InGa7Sb8 (F-43m), (110) surface, ending in Ga4Sb4 over InGa3Sb4 and, on the other side, ending in InGa3Sb4 over Ga4Sb4 by r²SCAN+rVV10 => avg. surface energy γs 0.65 J/m2, half the trace of the mean surface stress tensor (tensile positive) 0.5 N/m
BaPd5 (P6/mmm), (10-10) surface, ending in BaPd over Pd and, on the other side, ending in Pd over 2 Pd by r2SCAN => avg. surface energy γs 1.27 J/m2, half the trace of the mean surface stress tensor (tensile positive) 0.8 N/m
RuGa₃(100) surface (P4₂/mnm, #136), terminated by 2 Ga over RuGa₂ and, on the other side, terminated by RuGa₂ over RuGa₂ by r2SCAN => avg. surface energy γs 1.55 J/m2, half the trace of the mean surface stress tensor (tensile positive) 1.1 N/m
VSn₂(001) surface (Fddd, #70), terminated by a half layer of Sn over Sn and V and, on the other side, terminated by a half layer of Sn over Sn and 2 V by r2SCAN => avg. surface energy γs 0.92 J/m2, half the trace of the mean surface stress tensor (tensile positive) 0.7 N/m
LaCo₅(011) surface (Imma, #74), terminated by a half layer of La over 2 Co and, on the other side, terminated by a half layer of La over Co by r2SCAN => avg. surface energy γs 1.58 J/m2, half the trace of the mean surface stress tensor (tensile positive) 1.9 N/m
Cs₂V₅O₁₃(101) surface (I4mm, #107), terminated by a half layer of O over O and, on the other side, terminated by a half layer of O over 2 O and V by r²SCAN+U => avg. surface energy γs 0.46 J/m2, E − E_VBM of occupied surface states 0.52 eV, empty surface state depth below EC 0.12 eV, half the trace of the mean surface stress tensor (tensile positive) 0.2 N/m
La₂MgPd₄Al₃(100) surface (P4̄m2, #115), terminated by LaMgPd₂Al over LaPd₂Al₂ and, on the other side, terminated by LaPd₂Al₂ over LaMgPd₂Al by r2SCAN => avg. surface energy γs 1.17 J/m2, half the trace of the mean surface stress tensor (tensile positive) 0.9 N/m
LaMnCuGe₂(001) surface (I4̄m2, #119), terminated by La over Ge and, on the other side, terminated by Ge over MnCu by r2SCAN => avg. surface energy γs 1.39 J/m2, half the trace of the mean surface stress tensor (tensile positive) 0.3 N/m
CaIn₃Bi₄(201̄) surface (C2/m, #12), terminated by In over Bi and, on the other side, terminated by Bi over In by r²SCAN+rVV10 => avg. surface energy γs 0.52 J/m2, half the trace of the mean surface stress tensor (tensile positive) 0.8 N/m
CuAu-I-type MnPd(001) surface, terminated by Mn over Pd and, on the other side, terminated by Pd over Mn by r2SCAN => avg. surface energy γs 1.93 J/m2, half the trace of the mean surface stress tensor (tensile positive) 1.0 N/m
Mg₃Hg₂Se₅(001) surface (I4̄m2, #119), terminated by a half layer of Hg over Se and Hg and, on the other side, terminated by a half layer of Hg over Se and Mg by r²SCAN+rVV10 => avg. surface energy γs 0.27 J/m2, half the trace of the mean surface stress tensor (tensile positive) 0.2 N/m
NbPt2Zn (P4/mmm), (100) surface, ending in 2 Pt over NbZn and, on the other side, ending in NbZn over 2 Pt by r2SCAN => avg. surface energy γs 2.43 J/m2, half the trace of the mean surface stress tensor (tensile positive) 2.4 N/m
Ba₄Ag₃Ga(001) surface (Pmm2, #25), terminated by Ba over Ag by r2SCAN => avg. surface energy γs 0.30 J/m2, half the trace of the mean surface stress tensor (tensile positive) 0.5 N/m
Sc3Si5 (Fdd2), (010) surface, ending in ScSi over Si and, on the other side, ending in Si over ScSi by r2SCAN => avg. surface energy γs 1.25 J/m2, half the trace of the mean surface stress tensor (tensile positive) 0.9 N/m
CrRh₂Te₄(100) surface (C2/m, #12), terminated by 2 Te over 2 Rh and, on the other side, terminated by Cr over 2 Te by r2SCAN => avg. surface energy γs 0.55 J/m2, half the trace of the mean surface stress tensor (tensile positive) 0.8 N/m
FeGaAl(010) surface (Pmmm, #47), terminated by FeAl over Ga and, on the other side, terminated by Ga over FeAl by r2SCAN => avg. surface energy γs 1.56 J/m2, half the trace of the mean surface stress tensor (tensile positive) 0.9 N/m
Sc₅Sb₄Te(110) surface (I4/m, #87), terminated by ScTe over ScSb and, on the other side, terminated by ScSb over ScSb and ScSb by r²SCAN+rVV10 => avg. surface energy γs 0.97 J/m2, half the trace of the mean surface stress tensor (tensile positive) 0.9 N/m
Ba₂MnZn₂As₂O₂(001) surface (I4/mmm, #139), terminated by a half layer of Ba over As and, on the other side, terminated by a half layer of Ba over MnO₂ by r2SCAN => avg. surface energy γs 0.83 J/m2, half the trace of the mean surface stress tensor (tensile positive) 0.8 N/m
La₃NbO₇(001) surface (C222₁, #20), terminated by La₂O₃ over O and, on the other side, terminated by O over O and LaNb by r2SCAN => avg. surface energy γs 1.00 J/m2, E − E_VBM of occupied surface states 0.12 eV, half the trace of the mean surface stress tensor (tensile positive) 0.3 N/m
LaNiCuAl (R3m), (0001) surface, ending in Cu over Al and, on the other side, ending in La over Ni by r2SCAN => avg. surface energy γs 1.15 J/m2, half the trace of the mean surface stress tensor (tensile positive) 1.0 N/m
La₂Ni₄GaSb₃(100) surface (P4̄m2, #115), terminated by LaNi₂GaSb over LaNi₂Sb₂ and, on the other side, terminated by LaNi₂Sb₂ over LaNi₂GaSb by r2SCAN => avg. surface energy γs 1.11 J/m2, half the trace of the mean surface stress tensor (tensile positive) 2.0 N/m
HfB₁₂(100) surface (Fm3̄m, #225), terminated by 4 B over 4 B and, on the other side, terminated by HfB₄ over 4 B by r2SCAN => avg. surface energy γs 2.59 J/m2, half the trace of the mean surface stress tensor (tensile positive) 2.2 N/m
Ba₇Al₄Ge₉(010) surface (Fmm2, #42), terminated by a half layer of Ba over Ge and, on the other side, terminated by a half layer of Ba over Al by r2SCAN => avg. surface energy γs 0.81 J/m2, half the trace of the mean surface stress tensor (tensile positive) 0.5 N/m
CaY₄Ag₅(001) surface (P4/mmm, #123), terminated by Ca over Ag and, on the other side, terminated by Ag over Y by r2SCAN => avg. surface energy γs 0.95 J/m2, half the trace of the mean surface stress tensor (tensile positive) 0.4 N/m